DFT results

Formula & Symmetry & Case & Theory & Remark & Result \\
\hline
MnAl5 & P-62m & +0.5% biaxial strain in the (0001) plane & GGA-PBEsol & - & softest optical mode frequency at q = 0 (negative if unstable) 169.2 1/cm \\
AgIn$_5$S$_4$Se$_4$ & P-42m, No. 111 & - & r²SCAN & - & atomic volume 28 Å3/atom \\
Nb$_2$VAu & Ama2, No. 40 & - & r²SCAN & - & crystallographic density D$_x$ 10.72 g/cm³; average nearest-neighbor distance 2.617 angstrom; unit-cell parameter a 5.148 angstrom; lattice constant b 7.235 angstrom; unit-cell parameter c 7.212 angstrom; average Au-site bond length (12 nearest neighbors) 2.863 angstrom \\
CsTlIn$_2$I$_4$ & P2/m, No. 10 & under uniaxial strain of -0.5% in the [010] direction & LAK & - & theoretical lowest direct bandgap 2.428 eV \\
MgMnNi4Au2N2 & I4/mmm & -2% biaxial strain in the (100) plane & GGA-PBEsol & not the ground state & mean density of states in a window of roughly ±0.2 eV centred on E$_F$ 0.501 states/eV per atom; spin polarization near the Fermi level -1.93 %; maximum local spin moment 2.704 μ_B; energy relative to the unstrained structure 8.738 meV atom⁻¹; half-trace of the in-plane stress tensor (compression negative) -6.430 GPa \\
Ca$_2$GeTe$_3$ & P-3m1, No. 164 & - & PET-OMAD-S (machine-learned potential) & - & single-crystal elastic constant C44 38.24 GPa; Poisson's ratio from the Hill-averaged bulk and shear moduli 0.226; longitudinal wave speed c$_L$ in a polycrystal 3.897 km/s; polycrystalline transverse sound velocity 2.320 km/s; θ$_D$ from the mean sound velocity 247.2 K \\
V$_4$Rh & I4/m, No. 87 & in the Ta$_4$Rh lattice & HSE & - & theoretical band gap E$_g$ 0.0 eV \\
BaCd$_2$AgZn & I4mm, No. 107 & - & r²SCAN & - & theoretical band gap E$_g$ 0.0 eV \\